Computed values

compound; symmetry; case; functional; result
NaMn2O3; P-31m; -; r2SCAN+U; bulk modulus K 106 GPa
LaBeSi2; C2/m, #12; -; DFT-r2SCAN; calculated electronic band gap 0.0 eV
TaOsIr; I41/amd, #141; along: 0 0 1; DFT-r2SCAN; "ideal tensile strength in the [001] direction 43.2 GPa; critical strain at the ideal tensile strength 16 %"
Li3Sc4Cu4BeGa3; R3m, #160; -; DFT-r2SCAN; bulk modulus K 86 GPa
Ir3Si4; Pnma, #62; -; the learned potential PET-MAD, at its own relaxed structure and not DFT's; "volume after relaxation with a machine learning potential 14.51 A^3/atom; ML-potential energy of formation for structures optimised with the same potential -0.708 eV atom⁻¹; ML-potential decomposition energy (negative if stable, all structures relaxed with the same potential) -9 meV per atom"
Hf4Mo3Mn5; P-6m2; -; DFT-PBEsol; atomic volume 15 A^3/atom
YTaF8; Pc, #7; -; r2SCAN+rVV10; net magnetization 0.0 Bohr magnetons per atom
NiCoSnS4; Pnma, #62; -; r2SCAN+rVV10; net magnetization 0.0 Bohr magnetons per atom
Ba3Ir5O15; P4/mbm; -; DFT-r2SCAN; bulk modulus K 195 GPa
Ga2HfTaN5; Pca21, #29; -; DFT-r2SCAN; E_form -1.1 eV atom⁻¹
Fe2GeO5; P-1, #2; -; DFT-HSE06; "calculated smallest direct gap 3.25 eV; calculated density 4.97 g/cm3; energy relative to the most stable decomposition products 25 meV per atom"
Ba2BiCoO5; Pnma, #62; -; r2SCAN+U; atomic volume 18 A^3/atom